DFT results

Q: What does r2SCAN0 give for a neutral Hg-on-Zn antisite defect (next to 2 Se and 2 Te) in Hg$_3$Zn$_2$Se$_2$Te$_3$ (Cm) (periodic cell with 30 atoms)?
A: The theoretical maximum gap around the Fermi energy is 1.284 eV and the theoretical energy gap between occupied and unoccupied states is 1.284 eV.

Task: estimate the DFT (PBEsol) result for the (11$\bar{2}$0) TaTi$_2$O$_6$ surface (P$\bar{3}$1m) (d$_{slab}$ = 9.9 Å).
Answer: theoretical energy gap 0.0 eV

Q: What does DFT (PBEsol) give for the (101) La$_2$Y$_4$Sn$_3$O$_2$ surface (I4/mmm) (d$_{slab}$ = 4.6 Å)?
A: The γ$_{surf}$ is 1.0 J m-2.

Q: What does r2SCAN meta-GGA give for the (100) LiCl$_2$ surface (P$\bar{1}$) (d$_{slab}$ = 10.5 Å)?
A: The ionization potential (IP) is 7.4 eV.

Q: What does HSE06 hybrid DFT give for the (11$\bar{2}$0) Rb$_2$MgFeH$_6$ surface (P$\bar{3}$m1) (d$_{slab}$ = 9.0 Å)?
A: The γ$_{surf}$ is 0.3 J m-2.

Q: What does r2SCAN meta-GGA give for the (11-20) surface of SrCuAs (P63/mmc) (4.2 Å film)?
A: The ionization potential (IP) is 3.5 eV.

Task: estimate the MACE-MPA-0 (machine-learned potential) result for InGa$_2$BAs$_4$ (Cm).
Answer: volume 23 Å3/atom

Task: estimate the HISS+SOC result for the (010) HgZn$_4$S$_2$Te$_3$ surface (Cm) (d$_{slab}$ = 8.3 Å).
Answer: electron affinity (EA) 3.4 eV

Task: estimate the HSE06 hybrid DFT result for BaSn$_5$Te$_6$ (C2/m).
Answer: theoretical maximum gap around the Fermi energy 0.850 eV and theoretical energy gap between occupied and unoccupied states 0.850 eV

Task: estimate the r2SCAN meta-GGA result for a (001) film of AuBi (~12 Å thick, outermost Au replaced by Cu).
Answer: mean density of states in a window of roughly ±0.2 eV centred on E$_F$ 0.387 states/eV per atom

Task: estimate the GAM result for Hf substituting for Ti in ZrTi2N (Cmmm) (1 in 18) (remark: doubtful: it includes the strain energy of another functional's geometry).
Answer: substitution energy E$_{sub}$ 0.2 eV

Task: estimate the TASK result for an As atom occupying a Si lattice site in orthorhombic MgSiN$_2$ (Pna2$_1$) (1 of 8 replaced).
Answer: net spin magnetization integrated over the cell 0.998 μB and max. atomic spin moment m$_s$ 0.286 μB